First-principles data

Formula & Symmetry & Theory & High-frequency dielectric constant ε$_{∞}$ used in the AMSET calculation \\
\hline
In2Se3 & Cc & perturbation theory (r²SCAN) & 7.0 \\
PS$_{2}$ & P2$_{1}$ & perturbation theory (r²SCAN) & 6.2 \\